Simulation summary

1. BaSr4O5 in C2/m: DFT-r2SCAN electronic permittivity 3.61, ionic permittivity 17.8, refractive index 1.90, birefringence 0.002, reflectance below the gap 0.096, electronic polarisability 20.0 Å³ per formula unit
2. perrierite-type Sr$_4$Ti$_5$Si$_4$O$_{22}$ in C2/m: DFT-HSE06 electronic permittivity 3.71, refractive index 1.93, birefringence 0.154, reflectance below the gap 0.100, electronic polarisability 48.3 Å³ per formula unit
3. CaIn$_2$F$_8$ in C2/m: DFT-r2SCAN electronic permittivity 2.20, ionic permittivity 5.19, refractive index 1.48, birefringence 0.054, reflectance below the gap 0.038, electronic polarisability 10.9 Å³ per formula unit
4. GaAl$_4$Sb$_5$ in Imm2: DFT-HSE06 electronic permittivity 10.5, refractive index 3.25, birefringence 0.014, reflectance below the gap 0.280, electronic polarisability 52.7 Å³ per formula unit
5. CaGa$_2$S$_4$ in Fddd: DFT-r2SCAN electronic permittivity 5.19, ionic permittivity 5.11, refractive index 2.28, birefringence 0.234, reflectance below the gap 0.152, electronic polarisability 21.5 Å³ per formula unit
6. Cs$_2$In$_2$(Te$_4$O$_{10}$)(TeO$_3$)$_2$ in P-1: DFT-HSE06 electronic permittivity 3.37, refractive index 1.84, birefringence 0.182, reflectance below the gap 0.087, electronic polarisability 50.5 Å³ per formula unit
7. HfOS in P2$_1$3: DFT-r2SCAN electronic permittivity 6.52, ionic permittivity 8.84, refractive index 2.55, birefringence 0.000, reflectance below the gap 0.191, electronic polarisability 7.09 Å³ per formula unit
8. MgAl$_2$Te$_4$ in I-4: r²SCAN and r²SCAN+rVV10 electronic permittivity 6.35, ionic permittivity 2.19, refractive index 2.52, birefringence 0.040, reflectance below the gap 0.186, electronic polarisability 34.5 Å³ per formula unit
9. A-Nd$_2$O$_3$: DFT-HSE06 electronic permittivity 4.14, refractive index 2.03, birefringence 0.035, reflectance below the gap 0.116, electronic polarisability 9.45 Å³ per formula unit [experiment: refractive index 2 (at 589 nm)]
10. Ba$_2$CaPd$_3$O$_6$ in Fmmm: DFT-HSE06 electronic permittivity 4.72, refractive index 2.17, birefringence 0.209, reflectance below the gap 0.137, electronic polarisability 25.0 Å³ per formula unit
11. Sr2AlSbS5 in Cmc21: DFT-r2SCAN (remark: has imaginary modes) electronic permittivity 6.06, refractive index 2.46, birefringence 0.267, reflectance below the gap 0.178, electronic polarisability 32.6 Å³ per formula unit, highest polar longitudinal frequency 491 cm-1
12. TlBa$_2$(OH)$_7$ in C2/c: DFT-HSE06 electronic permittivity 2.90, refractive index 1.70, birefringence 0.032, reflectance below the gap 0.068, electronic polarisability 18.8 Å³ per formula unit
13. Al2SnS4 in Cccm: DFT-HSE06 electronic permittivity 6.44, refractive index 2.54, birefringence 0.202, reflectance below the gap 0.189, electronic polarisability 24.5 Å³ per formula unit
14. Sm$_2$SCl$_4$ in C2/c: DFT-HSE06 electronic permittivity 4.08, refractive index 2.02, birefringence 0.071, reflectance below the gap 0.114, electronic polarisability 20.7 Å³ per formula unit
15. RbBSe$_3$ in P2$_1$/c: r²SCAN and r²SCAN+rVV10 electronic permittivity 4.62, ionic permittivity 2.78, refractive index 2.15, birefringence 0.439, reflectance below the gap 0.133, electronic polarisability 17.3 Å³ per formula unit
16. Gd$_2$OS$_2$ in P2$_1$/c: r²SCAN and HSE06 electronic permittivity 5.65, ionic permittivity 11.7, refractive index 2.38, birefringence 0.078, reflectance below the gap 0.166, electronic polarisability 14.5 Å³ per formula unit
17. Cs2NaTbCl6 in Fm-3m: DFT-HSE06 electronic permittivity 2.66, refractive index 1.63, birefringence 0.000, reflectance below the gap 0.058, electronic polarisability 25.8 Å³ per formula unit
18. GeVMoO$_6$ in Pc: DFT-HSE06 electronic permittivity 7.47, refractive index 2.73, birefringence 0.159, reflectance below the gap 0.216, electronic polarisability 15.0 Å³ per formula unit
19. Li2CaSiO4 in I-42m: DFT-r2SCAN electronic permittivity 2.90, ionic permittivity 6.24, refractive index 1.70, birefringence 0.022, reflectance below the gap 0.068, electronic polarisability 7.56 Å³ per formula unit
20. CdC$_{10}$N$_2$H$_8$Br$_2$ in Cmmm: r²SCAN and r²SCAN+rVV10 (remark: has imaginary modes) electronic permittivity 3.26, refractive index 1.81, birefringence 0.343, reflectance below the gap 0.082, electronic polarisability 28.9 Å³ per formula unit, highest polar longitudinal frequency 3205 cm-1
21. pyrochlore Tm$_2$V$_2$O$_7$: DFT-HSE06 electronic permittivity 5.49, refractive index 2.34, birefringence 0.000, reflectance below the gap 0.161, electronic polarisability 17.4 Å³ per formula unit
22. La2NCl3 in Ibam: DFT-r2SCAN electronic permittivity 4.08, refractive index 2.02, birefringence 0.101, reflectance below the gap 0.114, electronic polarisability 17.9 Å³ per formula unit, highest polar longitudinal frequency 549 cm-1
23. Ag$_2$MgGeTe$_4$ in I-42m: r²SCAN and r²SCAN+rVV10 electronic permittivity 10.2, ionic permittivity 1.95, refractive index 3.20, birefringence 0.208, reflectance below the gap 0.274, electronic polarisability 45.3 Å³ per formula unit
24. Sr$_2$SiSe$_4$ in Ama2: DFT-HSE06 electronic permittivity 5.01, refractive index 2.24, birefringence 0.060, reflectance below the gap 0.146, electronic polarisability 27.0 Å³ per formula unit